When one impact of a neutral 5 eV Cl atom on bare W(110) (incident along the normal, aimed at a point 0.1 Å from the highest W atom, on a line that passes 0.10 Å from W at the top and 1.48 Å from W 2.1 Å below the top, slab at 0 K, depths below the host's highest atom, negative above it) is calculated with r²SCAN molecular dynamics (remark: one trajectory, not a mean), the distance of the incident particle from the nearest target atom 1.3 fs into the simulation is 3.57 Å, the distance of the incident particle from the nearest target atom 11.5 fs into the simulation is 2.94 Å, the distance of the incident particle from the nearest target atom 21 fs into the simulation is 2.29 Å, the distance of the incident particle from the nearest target atom 33.6 fs into the simulation is 1.68 Å, the distance of the incident particle from the nearest target atom 37.1 fs into the simulation is 1.76 Å and the distance of the incident particle from the nearest target atom 50.1 fs into the simulation is 2.59 Å.

We ran RPBE + transition-state theory with r²SCAN vibrations on ZrAl intermetallic (space group No. 63) (0.2 at.% Zr-rich) (remark: the same calculation in r2SCAN missed its lab check on diffusion in compounds; a lower path may exist) and found that its activation energy for net-transport (non-tracer) diffusion of Al along the c axis at 300 °C is 1.91 eV, its log₁₀(Dc / cm² s⁻¹) for net Al transport at 100 °C (non-tracer) is -30.6, its log₁₀(Dc / cm² s⁻¹) for net Al transport at 300 °C (non-tracer) is -21.7 and its log₁₀(Dc / cm² s⁻¹) for net Al transport at 400 °C (non-tracer) is -19.2.

When the gas-phase protolysis Ru(EtCp)(dmpd) + CH3OH → Ru(CH3O)(dmpd) + EtCpH (EtCpH: 1-ethylcyclopentadiene, dmpd: 2,4-dimethylpentadienyl) is calculated with PBE0-D3(BJ)//ωB97X-D3(BJ) (remark: the same calculation in ωB97M-V missed its lab check on transition metals' reaction enthalpies), the ΔrH(298 K) is 208.1 kJ mol⁻¹.

We ran collision-limit rate theory on CCSD(T)//ωB97X-D3(BJ) on the vapor-phase conversion of Ta(CH3)3Cl2 and BH3 into TaH(CH3)3Cl and BH2Cl by exchange of ligands (remark: not checked against measurements; no saddle was found, and the real rate may be far lower) and found that its log10 of the upper-bound bimolecular rate constant in cm³/(molecule·s) at 100 °C (high-pressure limit) is -20.3, its log10 of the upper-bound bimolecular rate constant in cm³/(molecule·s) at 200 °C (high-pressure limit) is -17.6, its log10 of the upper-bound bimolecular rate constant in cm³/(molecule·s) at 300 °C (high-pressure limit) is -15.8 and its log10 of the upper-bound bimolecular rate constant in cm³/(molecule·s) at 400 °C (high-pressure limit) is -14.6.